Calculated properties

Nb2VCo3 [P63/mmc] by r2SCAN => enthalpy of formation -0.12 eV atom⁻¹
KMgAs [No. 129] by r2SCAN+rVV10 => G 20.4 GPa, elastic modulus 50.6 GPa, Poisson ratio 0.24, mass per unit volume 2.91 g/cm³, modulus of hydrostatic compression 31.8 GPa, universal anisotropic index 0.83
YRuGa5 [No. 123] by r2SCAN => real dielectric function ε1(633 nm) -0.40, ε2 at 633 nm 18
ZrFe4Au [No. 216] by r2SCAN => average volume of zirconium atoms by Bader partitioning 13.3 Å^3, average volume of iron atoms by Bader partitioning 12.7 Å^3, average volume of gold atoms by Bader partitioning 20.8 Å^3
Cu8Ge [No. 139] by r2SCAN (remark: metallic, and in good metals electrons carry most of the heat) => Pugh's ratio B/G 3.27, longitudinal wave velocity 4.92 km s⁻¹, shear sound velocity 2.29 km s⁻¹, average speed of sound 2.58 km s⁻¹, ΘD 337 K, κph,min 1.0 W/m-K
NiRu3As6P2 [No. 10] by r2SCAN => intraband plasma frequency 2.48 eV, RMS Fermi velocity 3.06 ×10⁵ m/s, interconnect figure of merit ρλ 29.4 ×10⁻¹⁶ Ω m², minimum plasma energy ħω_p 1.59 eV, largest principal plasma frequency 3.32 eV, product of bulk resistivity and mean free path (ρ0λ) along the optimal axis 19.9 ×10⁻¹⁶ Ω m²
Nb6WMo [No. 38] by r2SCAN => DOS at the Fermi level 1.03 per eV per atom
Ca2Rh3IrSn4 [No. 115] by r2SCAN => 11 component of the elastic stiffness tensor in Voigt notation 135 GPa, 12 component of the elastic stiffness tensor in Voigt notation 84.5 GPa, 13 component of the elastic stiffness tensor in Voigt notation 99.9 GPa, 33 component of the elastic stiffness tensor in Voigt notation 147 GPa, 44 component of the elastic stiffness tensor in Voigt notation 22.4 GPa, 66 component of the elastic stiffness tensor in Voigt notation 40.8 GPa